Relaxed structures from a DFT study of these cases:
- an O vacancy with added 2 H near the interface of SiO2 on Si0.5Ge0.5(001) strained to Si
- an O vacancy near the interface of SiO2 on Si0.5Ge0.5(001) strained to Si

They can include metastable forms and reference structures, such as a clean host or a free molecule. Learned potentials proposed many of the starting structures, and made any amorphous part.

A periodic cell (Ge44H8O68Si89, charge +2), relaxed in r2SCAN:
209
Lattice="10.8886 0 0 0 10.8886 0 0.5626 0.159 30.5215" pbc="T T T"
O 2.859 8.16 0.134
O 8.375 2.671 0.253
Si 4.391 4.146 0.637
Si 1.686 7.085 0.583
Si 3.931 9.32 0.625
Si 1.316 1.241 0.71
Si 7.28 1.546 0.763
Si 9.447 3.787 0.831
Si 7.496 7.35 0.763
Si 9.131 9.106 0.75
Si 2.795 5.399 1.871
Ge 5.617 8.232 1.945
Si 8.312 5.498 1.997
Ge 0.135 8.235 1.962
Si 2.81 10.878 2.005
Ge 5.719 2.801 2.053
Si 8.275 10.825 2.12
Ge 0.105 2.641 2.174
Ge 4.202 6.768 3.308
Ge 4.215 1.392 3.361
Si 1.53 4.088 3.399
Ge 9.712 6.796 3.429
Si 1.488 9.554 3.431
Si 7.02 4.163 3.475
Si 6.875 9.557 3.486
Ge 9.619 1.272 3.557
Si 2.876 8.179 4.745
Si 2.888 2.771 4.791
Ge 5.554 5.438 4.834
Si 8.306 8.198 4.795
Si 8.323 2.769 4.857
Ge 0.169 5.402 4.855
Ge 0.144 10.815 4.929
Ge 5.529 10.903 4.873
Ge 1.549 1.387 6.226
Ge 6.964 1.398 6.249
Si 4.192 4.09 6.244
Ge 1.57 6.82 6.219
Ge 6.974 6.83 6.223
Si 4.154 9.516 6.221
Si 9.663 4.074 6.261
Si 9.61 9.493 6.275
Si 8.299 5.416 7.622
Ge 0.152 8.179 7.642
Ge 5.58 8.222 7.634
Si 2.839 10.859 7.63
Ge 0.164 2.751 7.667
Ge 5.586 2.777 7.658
Si 2.868 5.429 7.653
Si 8.289 10.873 7.65
Ge 4.184 1.36 9.019
Ge 9.652 6.776 9.031
Ge 9.636 1.361 9.067
Si 1.546 4.085 9.066
Si 6.981 4.104 9.059
Ge 4.208 6.824 9.064
Si 1.512 9.536 9.051
Si 6.95 9.553 9.061
Si 8.307 8.176 10.399
Si 2.895 2.747 10.453
Si 8.306 2.771 10.47
Ge 5.603 5.428 10.475
Ge 11.03 5.394 10.462
Si 2.858 8.223 10.46
Ge 5.552 10.895 10.46
Ge 11.027 10.854 10.479
Si 9.601 9.493 11.816
Ge 1.571 1.36 11.863
Ge 6.919 1.416 11.872
Si 4.221 4.084 11.873
Si 9.652 4.085 11.892
Ge 1.544 6.79 11.851
Ge 7.018 6.812 11.874
Si 4.168 9.581 11.88
Ge 11.064 2.739 13.248
Ge 10.97 8.136 13.212
Ge 5.601 8.243 13.202
Si 8.228 10.822 13.167
Si 2.902 5.413 13.268
Si 8.339 5.425 13.324
Ge 5.572 2.817 13.373
Si 2.869 10.9 13.356
Ge 9.626 1.257 14.489
Ge 4.285 6.83 14.64
Si 1.46 9.442 14.584
Si 1.561 4.086 14.662
Si 6.919 9.556 14.653
Ge 4.189 1.439 14.836
Si 7.025 4.132 14.78
Ge 9.648 6.82 14.776
Si 10.968 10.771 15.862
Si 8.414 2.652 15.971
Si 2.831 8.165 15.991
Ge 11.105 5.398 16.137
Si 8.283 8.291 16.079
Si 2.992 3.025 16.229
Ge 5.853 5.723 16.202
Ge 5.631 10.901 16.154
O 1.117 0.942 16.576
Si 10.085 3.603 17.305
Si 4.027 4.809 17.274
Si 2.034 6.4 17.303
Si 7.333 1.152 17.39
Si 3.987 9.646 17.351
Si 9.479 9.796 17.357
Si 0.831 2.014 17.756
O 2.329 2.688 17.771
Ge 6.959 7.27 17.786
H 3.052 10.579 18.043
O 8.429 10.937 17.98
O 6.663 2.094 18.584
O 10.184 8.898 18.584
H 9.629 3.972 18.66
O 4.729 4.056 18.829
O 1.307 7.024 18.926
Si 5.324 8.605 18.885
O 0.362 1.172 19.057
O 7.419 4.564 19.312
Si 6.297 3.425 19.381
H 4.033 3.721 19.439
O 9.63 6.397 19.432
Si 10.645 7.648 19.473
Si 8.006 6.083 19.633
H 1.964 7.138 19.64
O 5.946 9.855 19.762
O 4.644 7.568 19.988
Si 10.957 1.219 20.646
O 5.88 3.071 20.866
O 11.105 8.13 20.93
O 9.367 1.172 21.007
O 0.73 2.591 21.159
O 7.811 6.297 21.235
O 4.65 0.775 21.328
O 3.331 3.034 21.32
Si 5.656 10.397 21.268
O 0.737 10.76 21.266
Si 4.553 7.659 21.622
Si 4.732 2.331 21.75
O 1.632 4.952 21.901
O 3.021 7.236 21.949
Si 10.96 9.434 21.919
O 7.058 10.903 21.859
Si 1.866 3.336 22.022
Si 8.623 0.239 22.13
O 4.944 9.171 22.064
O 9.368 9.684 22.091
O 5.536 6.624 22.35
Si 7.031 6.092 22.666
Si 2.348 6.059 22.858
O 6.993 4.53 23.098
O 5.169 2.572 23.272
O 0.8 9.136 23.307
O 1.78 2.728 23.501
O 8.794 0.922 23.566
O 3.517 5.262 23.624
O 1.342 6.675 23.938
O 7.66 6.958 23.869
Si 6.219 3.507 24.108
H 2.138 3.173 24.281
Si 0.644 8.031 24.487
O 9.986 7.712 24.694
O 7.222 2.537 24.898
Si 8.114 1.187 25.012
O 5.379 4.384 25.169
Si 3.943 5.119 25.181
Si 8.559 7.205 25.21
O 7.195 10.792 25.408
O 2.769 4.179 25.791
O 4.042 6.578 25.84
O 1.309 8.562 25.831
O 9.329 1.439 26.035
O 8.713 5.803 26.012
O 7.955 8.365 26.166
O 5.436 8.833 26.205
H 2.775 10.569 26.303
Si 6.88 9.556 26.427
O 0.771 2.685 26.648
Si 4.546 7.674 26.933
Si 2.12 9.425 26.947
Si 2.047 3.561 27.114
Si 10.171 2.24 27.158
O 9.37 3.616 27.485
Si 8.978 5.194 27.5
O 3.248 8.411 27.558
O 3.136 2.625 27.844
O 5.289 4.179 27.919
O 6.923 10.187 27.919
O 5.421 6.856 28.027
O 1.636 4.793 28.06
O 1.09 9.962 28.068
O 5.404 1.472 28.25
O 10.199 6.045 28.173
O 7.612 5.366 28.336
O 10.365 1.199 28.386
Si 4.586 2.837 28.528
Si 6.028 5.465 28.608
Si 6.169 0.246 29
Si 0.594 5.544 29.044
Si 11.02 10.772 29.092
O 9.904 9.756 29.694
O 1.416 6.731 29.773
O 5.104 10.223 29.815
H 7.756 7.279 29.854
O 7.258 0.922 29.976
O 4.44 3.137 30.114
O 10.915 4.475 30.104
H 2.446 2.293 30.224
O 5.758 5.396 30.21
O 0.953 0.33 30.404

A periodic cell (Ge44H8O68Si89, charge +2), relaxed in r2SCAN:
209
Lattice="10.8886 0 0 0 10.8886 0 0.5626 0.159 30.5215" pbc="T T T"
O 2.864 8.162 0.133
O 8.38 2.673 0.252
Si 4.395 4.145 0.629
Si 1.69 7.088 0.58
Si 3.934 9.323 0.623
Si 1.32 1.246 0.706
Si 9.138 9.107 0.75
Si 7.285 1.546 0.758
Si 9.448 3.79 0.831
Si 7.501 7.353 0.763
Si 2.799 5.4 1.866
Ge 5.622 8.237 1.942
Ge 5.725 2.805 2.047
Si 8.316 5.501 1.997
Ge 0.142 8.237 1.963
Si 2.814 10.883 2.003
Si 8.282 10.828 2.117
Ge 0.111 2.646 2.17
Ge 4.207 6.771 3.302
Ge 4.222 1.396 3.357
Si 1.536 4.092 3.396
Ge 9.718 6.799 3.428
Si 1.494 9.559 3.43
Si 7.024 4.166 3.473
Si 6.882 9.561 3.483
Ge 9.625 1.276 3.553
Si 2.884 8.184 4.742
Si 2.896 2.777 4.787
Ge 5.56 5.445 4.829
Si 8.314 8.204 4.792
Si 8.33 2.775 4.855
Ge 0.178 5.407 4.853
Ge 0.151 10.822 4.926
Ge 5.537 10.909 4.87
Ge 1.557 1.393 6.222
Ge 6.972 1.404 6.246
Si 4.2 4.098 6.238
Ge 1.579 6.826 6.216
Ge 6.982 6.835 6.219
Si 4.163 9.522 6.218
Si 9.672 4.08 6.26
Si 9.619 9.499 6.271
Si 2.879 5.436 7.65
Si 8.309 5.424 7.62
Ge 0.162 8.187 7.638
Ge 5.592 8.229 7.63
Si 2.849 10.866 7.626
Si 8.299 10.879 7.647
Ge 0.175 2.759 7.664
Ge 5.597 2.789 7.653
Ge 4.192 1.376 9.009
Ge 9.661 6.787 9.027
Si 1.522 9.542 9.049
Ge 9.649 1.368 9.063
Si 1.557 4.095 9.065
Si 6.993 4.112 9.058
Ge 4.22 6.83 9.06
Si 6.962 9.56 9.058
Si 8.32 8.187 10.401
Ge 5.563 10.913 10.443
Si 2.905 2.757 10.452
Si 8.323 2.78 10.466
Ge 5.618 5.439 10.475
Ge 11.041 5.407 10.457
Si 2.871 8.229 10.455
Ge 11.037 10.861 10.477
Si 9.614 9.504 11.822
Ge 1.581 1.366 11.863
Ge 6.936 1.421 11.861
Si 4.234 4.094 11.87
Si 9.669 4.096 11.887
Ge 1.552 6.802 11.851
Ge 7.033 6.824 11.877
Si 4.185 9.598 11.858
Ge 11.071 2.742 13.249
Ge 10.986 8.152 13.223
Ge 5.614 8.274 13.184
Si 8.237 10.832 13.171
Si 2.92 5.43 13.265
Si 8.361 5.432 13.323
Si 2.88 10.897 13.345
Ge 5.606 2.835 13.36
Ge 9.621 1.277 14.5
Ge 4.291 6.878 14.607
Si 1.481 9.453 14.603
Si 1.56 4.102 14.658
Si 6.934 9.562 14.658
Ge 4.241 1.412 14.803
Si 7.042 4.153 14.783
Ge 9.666 6.827 14.781
Si 10.974 10.789 15.858
Si 8.409 2.662 16.002
Si 2.844 8.162 16.009
Si 3.097 3.07 16.122
Ge 5.839 5.766 16.129
Si 8.29 8.288 16.086
Ge 11.149 5.426 16.153
Ge 5.663 10.907 16.177
O 1.097 1.008 16.576
Si 10.076 3.661 17.319
Si 4.144 4.769 17.334
Si 2.097 6.376 17.343
Si 4.008 9.648 17.356
Si 9.493 9.792 17.36
Si 7.342 1.168 17.453
Si 0.726 1.998 17.787
O 2.35 2.575 17.84
Ge 6.963 7.243 17.779
H 3.066 10.583 18.039
O 8.454 10.936 17.988
H 2.838 2.85 18.635
O 10.208 8.884 18.572
O 6.694 2.071 18.659
O 4.808 4.023 18.666
H 9.641 4.004 18.686
O 1.315 7.003 18.945
Si 5.342 8.59 18.886
O 11.203 1.149 19.082
Si 6.201 3.456 19.344
O 7.423 4.535 19.335
O 9.617 6.39 19.432
Si 10.643 7.631 19.475
Si 7.992 6.046 19.638
H 1.946 7.078 19.689
O 5.974 9.826 19.771
O 4.645 7.548 19.969
Si 10.889 1.2 20.68
O 5.785 3.134 20.849
O 11.093 8.12 20.932
O 9.3 1.121 21.008
O 0.636 2.588 21.174
O 7.791 6.31 21.232
O 4.656 0.781 21.269
Si 5.63 10.384 21.264
O 0.698 10.753 21.287
O 3.214 2.924 21.425
Si 4.525 7.644 21.602
Si 4.689 2.337 21.727
O 1.581 4.931 21.908
O 2.994 7.193 21.906
Si 10.938 9.412 21.933
O 7.019 10.84 21.922
O 4.867 9.17 22.033
Si 1.769 3.31 22.076
O 9.345 9.645 22.111
Si 8.583 0.193 22.155
O 5.517 6.639 22.358
Si 7.009 6.089 22.66
Si 2.329 6.032 22.843
O 6.971 4.526 23.086
O 5.168 2.538 23.25
O 0.794 9.121 23.312
O 8.795 0.893 23.576
O 1.568 2.763 23.568
O 3.501 5.233 23.604
O 1.356 6.667 23.944
O 7.642 6.945 23.871
Si 6.203 3.485 24.082
H 1.985 3.179 24.333
Si 0.638 8.012 24.489
O 9.98 7.68 24.678
O 7.221 2.532 24.881
Si 8.11 1.185 25.014
O 5.36 4.352 25.153
Si 3.935 5.103 25.16
Si 8.549 7.191 25.203
O 7.191 10.793 25.421
O 2.755 4.185 25.793
O 4.053 6.567 25.811
O 1.28 8.549 25.843
O 9.326 1.444 26.036
O 8.702 5.794 26.015
O 7.96 8.36 26.158
O 5.438 8.826 26.199
H 2.771 10.547 26.284
Si 6.882 9.547 26.426
O 0.772 2.685 26.661
Si 4.547 7.66 26.912
Si 2.117 9.409 26.94
Si 2.051 3.561 27.12
Si 10.17 2.238 27.16
O 9.37 3.613 27.495
Si 8.981 5.191 27.5
O 3.245 8.389 27.54
O 3.147 2.623 27.839
O 5.308 4.168 27.915
O 6.925 10.169 27.924
O 5.422 6.844 28.01
O 1.65 4.788 28.077
O 1.106 9.961 28.073
O 5.414 1.464 28.244
O 10.209 6.042 28.163
O 7.622 5.37 28.349
O 10.365 1.191 28.385
Si 4.598 2.831 28.521
Si 6.034 5.461 28.601
Si 6.176 0.239 28.997
Si 0.599 5.547 29.043
Si 11.028 10.769 29.09
O 9.915 9.75 29.693
O 1.415 6.738 29.773
O 5.106 10.226 29.817
H 7.761 7.281 29.854
O 7.264 0.918 29.974
O 4.451 3.132 30.108
O 10.914 4.484 30.107
H 2.45 2.298 30.22
O 5.754 5.399 30.203
O 0.954 0.333 30.406

A periodic cell (Ge44H8O68Si89, charge +2), relaxed in r2SCAN:
209
Lattice="10.8886 0 0 0 10.8886 0 0.5626 0.159 30.5215" pbc="T T T"
O 2.864 8.159 0.133
O 8.38 2.669 0.253
Si 4.401 4.141 0.642
Si 1.691 7.084 0.583
Si 3.934 9.32 0.626
Si 1.324 1.239 0.712
Si 7.287 1.543 0.765
Si 9.451 3.785 0.832
Si 7.504 7.348 0.762
Si 9.14 9.102 0.752
Si 2.802 5.397 1.869
Ge 5.625 8.233 1.94
Si 8.319 5.497 1.997
Ge 0.144 8.233 1.964
Si 2.817 10.879 2.008
Ge 5.729 2.799 2.057
Si 8.285 10.824 2.119
Ge 0.113 2.641 2.171
Ge 4.21 6.769 3.302
Ge 4.224 1.391 3.362
Si 1.539 4.087 3.396
Ge 9.72 6.795 3.429
Si 1.495 9.555 3.432
Si 7.029 4.164 3.476
Si 6.883 9.556 3.483
Ge 9.628 1.272 3.554
Si 2.886 8.18 4.742
Si 2.898 2.773 4.789
Ge 5.562 5.443 4.829
Si 8.315 8.199 4.792
Si 8.333 2.771 4.855
Ge 0.18 5.402 4.852
Ge 0.152 10.818 4.927
Ge 5.54 10.903 4.871
Ge 1.559 1.389 6.223
Ge 6.975 1.4 6.244
Si 4.202 4.095 6.237
Ge 1.581 6.821 6.213
Ge 6.983 6.832 6.22
Si 4.165 9.517 6.218
Si 9.675 4.075 6.259
Si 9.62 9.495 6.271
Ge 5.6 2.786 7.649
Si 2.88 5.432 7.648
Si 8.311 5.42 7.617
Ge 0.164 8.18 7.633
Ge 5.592 8.226 7.631
Si 2.851 10.862 7.625
Si 8.301 10.876 7.645
Ge 0.177 2.756 7.664
Ge 4.195 1.373 9.004
Ge 9.664 6.782 9.024
Si 1.524 9.535 9.043
Ge 9.65 1.363 9.062
Si 1.558 4.092 9.062
Si 6.996 4.107 9.054
Ge 4.219 6.827 9.059
Si 6.962 9.558 9.056
Si 2.908 2.752 10.445
Si 8.322 8.182 10.394
Ge 5.564 10.912 10.44
Si 8.325 2.776 10.465
Ge 5.62 5.435 10.467
Ge 11.041 5.403 10.455
Si 2.87 8.226 10.455
Ge 11.038 10.851 10.469
Ge 1.583 1.356 11.847
Si 9.615 9.497 11.817
Ge 6.938 1.417 11.859
Si 4.238 4.09 11.861
Si 9.67 4.091 11.887
Ge 1.549 6.799 11.851
Ge 7.035 6.82 11.865
Si 4.186 9.599 11.855
Ge 11.078 2.727 13.233
Ge 10.979 8.146 13.224
Ge 5.619 8.27 13.17
Si 8.242 10.828 13.167
Si 2.924 5.424 13.253
Si 8.357 5.433 13.316
Si 2.875 10.897 13.34
Ge 5.607 2.835 13.356
Ge 9.63 1.269 14.495
Si 1.568 4.082 14.633
Ge 4.292 6.884 14.586
Si 1.476 9.454 14.597
Si 6.938 9.553 14.651
Ge 4.231 1.424 14.8
Si 7.041 4.154 14.779
Ge 9.66 6.814 14.783
Si 10.967 10.777 15.867
Si 8.419 2.664 15.987
Si 2.824 8.131 15.983
Si 3.102 3.088 16.13
Ge 11.165 5.403 16.107
Ge 5.809 5.754 16.12
Si 8.294 8.293 16.093
Ge 5.674 10.92 16.157
O 1.104 0.991 16.576
Si 10.088 3.66 17.299
Si 3.975 9.666 17.294
Si 7.349 1.183 17.439
Si 4.096 4.817 17.357
Si 1.989 6.438 17.4
Si 9.495 9.787 17.395
Si 0.729 1.991 17.778
O 2.359 2.553 17.841
Ge 6.974 7.205 17.784
O 8.44 10.942 17.992
H 3.076 10.581 18.054
O 6.683 2.092 18.634
H 2.806 2.89 18.635
O 10.181 8.902 18.612
H 9.655 4.005 18.665
O 4.825 4.083 18.68
O 1.291 7.046 18.793
Si 5.378 8.654 18.773
O 11.208 1.151 19.081
Si 6.217 3.485 19.327
O 7.455 4.545 19.335
O 9.651 6.394 19.404
Si 10.761 7.601 19.409
Si 8.06 6.045 19.641
H 3.618 7.275 19.692
O 5.977 9.751 19.816
O 4.472 7.624 20.008
Si 10.92 1.179 20.681
O 5.816 3.146 20.838
O 11.126 8.086 20.906
O 9.333 1.115 21.027
O 0.674 2.564 21.184
O 7.849 6.296 21.242
O 4.694 0.786 21.252
Si 5.664 10.396 21.28
O 0.724 10.726 21.274
O 3.247 2.93 21.413
Si 4.721 2.349 21.711
Si 4.506 7.683 21.761
O 1.603 4.912 21.95
Si 10.965 9.364 21.892
O 7.058 10.832 21.917
O 3.004 7.223 22.039
Si 1.802 3.289 22.084
O 4.894 9.199 22.088
O 9.374 9.62 22.1
Si 8.63 0.169 22.161
O 5.569 6.646 22.302
Si 7.062 6.082 22.656
Si 2.316 6.008 22.905
O 6.985 4.528 23.091
O 5.194 2.536 23.238
O 0.814 9.079 23.286
O 8.822 0.852 23.593
O 1.63 2.72 23.571
O 3.526 5.233 23.633
O 7.646 6.952 23.878
O 1.333 6.628 24.001
Si 6.225 3.475 24.083
H 2.036 3.139 24.341
Si 0.637 8.011 24.493
O 9.976 7.707 24.698
O 7.249 2.518 24.865
Si 8.125 1.164 25.019
O 5.384 4.331 25.164
Si 3.959 5.083 25.189
Si 8.553 7.196 25.216
O 7.188 10.784 25.426
O 2.775 4.162 25.806
O 4.075 6.548 25.836
O 1.296 8.571 25.829
O 8.71 5.792 26.014
O 9.33 1.426 26.052
O 7.948 8.351 26.176
O 5.431 8.823 26.209
H 2.793 10.552 26.31
Si 6.876 9.544 26.438
O 0.775 2.677 26.663
Si 4.55 7.655 26.932
Si 2.123 9.412 26.946
Si 2.052 3.551 27.13
Si 10.174 2.231 27.169
O 9.373 3.608 27.492
Si 8.982 5.186 27.502
O 3.239 8.378 27.547
O 3.141 2.615 27.86
O 5.29 4.177 27.923
O 6.921 10.17 27.932
O 5.426 6.851 28.036
O 1.646 4.788 28.071
O 1.103 9.958 28.073
O 5.418 1.47 28.247
O 10.206 6.039 28.168
O 7.618 5.36 28.341
O 10.372 1.193 28.399
Si 4.595 2.832 28.534
Si 6.035 5.46 28.613
Si 6.173 0.242 29.005
Si 0.599 5.543 29.045
Si 11.031 10.765 29.097
O 9.915 9.747 29.696
O 1.416 6.732 29.774
O 5.098 10.23 29.818
H 7.768 7.276 29.853
O 7.262 0.917 29.98
O 4.455 3.128 30.12
O 10.916 4.475 30.104
H 2.452 2.289 30.223
O 5.767 5.39 30.215
O 0.963 0.322 30.411

A periodic cell (Ge44H8O68Si89, charge +2), relaxed in HSE06:
209
Lattice="10.8886 0 0 0 10.8886 0 0.5626 0.159 30.5215" pbc="T T T"
O 2.872 8.14 0.157
O 8.377 2.661 0.274
Si 4.395 4.147 0.638
Si 1.7 7.068 0.596
Si 3.939 9.303 0.64
Si 1.322 1.208 0.709
Si 7.283 1.534 0.769
Si 9.451 3.771 0.848
Si 7.509 7.334 0.776
Si 9.14 9.094 0.753
Si 2.808 5.391 1.884
Si 8.316 5.481 2.008
Ge 0.14 8.219 1.965
Ge 5.628 8.213 1.951
Si 2.805 10.851 2.015
Ge 5.715 2.787 2.051
Si 8.278 10.809 2.12
Ge 0.119 2.618 2.173
Ge 4.211 6.755 3.316
Ge 4.213 1.374 3.357
Si 1.541 4.071 3.397
Ge 9.716 6.782 3.43
Si 1.49 9.532 3.439
Si 7.02 4.147 3.474
Si 6.883 9.541 3.486
Ge 9.626 1.253 3.554
Si 2.881 8.163 4.746
Si 2.892 2.754 4.789
Si 8.325 2.753 4.848
Ge 0.174 5.383 4.847
Ge 5.559 5.42 4.835
Si 8.31 8.183 4.792
Ge 0.144 10.795 4.929
Ge 5.53 10.887 4.865
Ge 1.552 1.37 6.22
Ge 6.967 1.38 6.236
Si 4.196 4.07 6.238
Ge 1.573 6.8 6.209
Ge 6.979 6.813 6.218
Si 4.156 9.502 6.215
Si 9.664 4.058 6.25
Si 9.61 9.474 6.272
Ge 5.591 2.756 7.648
Si 2.871 5.409 7.638
Si 8.304 5.396 7.612
Ge 0.154 8.156 7.63
Ge 5.582 8.206 7.624
Si 2.841 10.84 7.622
Si 8.288 10.855 7.637
Ge 0.163 2.736 7.655
Ge 4.188 1.339 9.009
Si 1.551 4.069 9.047
Si 6.987 4.084 9.046
Ge 4.205 6.804 9.046
Ge 9.654 6.756 9.021
Si 1.513 9.515 9.036
Si 6.952 9.539 9.046
Ge 9.633 1.345 9.051
Si 2.895 2.733 10.429
Ge 11.039 5.375 10.446
Si 2.858 8.203 10.442
Si 8.306 8.163 10.379
Si 8.305 2.751 10.459
Ge 5.602 5.408 10.45
Ge 11.022 10.833 10.454
Ge 5.555 10.873 10.451
Ge 1.565 1.342 11.826
Si 4.222 4.064 11.847
Ge 1.544 6.779 11.839
Ge 7.006 6.806 11.842
Si 9.595 9.481 11.799
Ge 6.919 1.398 11.864
Si 9.663 4.06 11.868
Si 4.169 9.551 11.862
Ge 11.064 2.704 13.229
Si 2.91 5.395 13.239
Ge 10.97 8.131 13.197
Ge 5.592 8.214 13.2
Si 8.222 10.796 13.159
Si 8.337 5.415 13.261
Si 2.863 10.882 13.309
Ge 5.558 2.797 13.357
Ge 9.628 1.224 14.482
Si 1.577 4.06 14.615
Ge 4.284 6.787 14.637
Si 1.455 9.458 14.561
Si 6.911 9.534 14.649
Si 7.042 4.126 14.716
Ge 9.611 6.819 14.724
Ge 4.179 1.385 14.8
Si 8.397 2.644 15.923
Si 2.868 8.193 15.941
Si 10.964 10.753 15.886
Ge 11.055 5.332 16.025
Si 8.275 8.282 16.08
Si 2.959 2.945 16.189
Ge 5.933 5.733 16.164
Ge 5.609 10.869 16.15
O 1.097 0.95 16.582
Si 4.25 4.569 17.184
Si 1.616 6.726 17.227
Si 7.306 1.167 17.346
Si 10.048 3.599 17.267
Si 3.975 9.626 17.383
Si 9.442 9.801 17.38
H 3.102 5.606 17.648
O 2.292 2.718 17.736
Si 0.8 2.03 17.753
Ge 6.966 7.268 17.811
O 8.4 10.97 17.919
H 3.026 10.573 18.026
O 6.704 2.095 18.574
H 9.598 4.037 18.599
O 1.087 7.225 18.664
O 9.985 8.973 18.69
O 4.805 3.988 18.795
Si 5.321 8.593 18.927
O 11.231 1.216 19.063
O 7.46 4.559 19.328
Si 6.368 3.402 19.408
H 4.094 3.737 19.426
O 9.604 6.432 19.475
Si 10.628 7.699 19.457
Si 8.016 6.088 19.672
O 5.922 9.884 19.749
O 4.746 7.549 20.056
Si 10.972 1.256 20.661
O 5.918 3.065 20.879
O 11.089 8.165 20.92
O 9.388 1.234 21.038
O 0.77 2.624 21.144
O 4.654 0.797 21.324
O 3.367 3.075 21.299
O 7.771 6.287 21.259
Si 5.667 10.426 21.262
O 0.744 10.793 21.262
Si 4.588 7.687 21.68
Si 4.744 2.347 21.753
O 7.076 10.947 21.814
O 1.659 4.981 21.907
Si 10.963 9.457 21.898
Si 1.9 3.373 22.009
O 3.067 7.289 22.026
Si 8.632 0.278 22.131
O 4.982 9.209 22.08
O 9.377 9.732 22.09
O 5.561 6.68 22.459
Si 7.045 6.107 22.715
Si 2.358 6.098 22.863
O 6.986 4.546 23.146
O 5.171 2.584 23.274
O 0.79 9.167 23.294
O 1.827 2.735 23.475
O 8.762 0.943 23.577
O 3.503 5.277 23.645
O 1.332 6.703 23.931
O 7.745 6.956 23.885
Si 6.204 3.512 24.133
H 2.145 3.188 24.264
Si 0.673 8.074 24.482
O 10.029 7.766 24.78
O 7.195 2.534 24.926
Si 8.096 1.193 25.026
O 5.349 4.372 25.19
Si 3.924 5.122 25.194
Si 8.603 7.223 25.242
O 7.192 10.792 25.43
O 2.747 4.184 25.799
O 1.393 8.626 25.787
O 4.037 6.569 25.869
O 9.317 1.451 26.039
O 8.752 5.819 26.04
O 7.956 8.368 26.185
O 5.442 8.819 26.218
Si 6.878 9.552 26.44
H 2.83 10.617 26.384
O 0.771 2.667 26.659
Si 4.549 7.667 26.949
Si 2.155 9.448 26.957
Si 2.041 3.552 27.117
Si 10.169 2.233 27.162
O 9.385 3.616 27.5
Si 8.994 5.192 27.518
O 3.261 8.415 27.576
O 3.143 2.629 27.843
O 5.309 4.165 27.935
O 6.906 10.183 27.931
O 5.423 6.843 28.041
O 1.625 4.769 28.076
O 1.086 9.947 28.061
O 10.204 6.036 28.215
O 5.392 1.466 28.282
O 7.62 5.363 28.34
O 10.36 1.179 28.38
Si 4.584 2.839 28.538
Si 6.038 5.457 28.614
Si 6.165 0.24 29.017
Si 0.602 5.526 29.066
Si 11.02 10.756 29.084
O 9.911 9.74 29.699
O 1.438 6.7 29.794
O 5.111 10.219 29.845
H 7.773 7.253 29.871
O 7.258 0.915 29.986
O 4.417 3.156 30.117
O 10.925 4.467 30.134
H 2.485 2.246 30.233
O 5.772 5.387 30.216
O 0.95 0.317 30.396
